Computed values

| Compound | Space group | System | Functional | Elastic Debye temperature [K] |
|---|---|---|---|---|
| BaCaHg2Ge2 | P-3m1 | SL with (m, n) = (1, 1) | PET-MAD-S 1.6 (machine-learned potential) | 217.2 |